Simulation summary

Pd2Au3, thin (100)-oriented layer, about 8 Å thick ({211} on the underlying cubic axes), with Co for the outermost Pd by DFT-PBEsol → WF 4.75 eV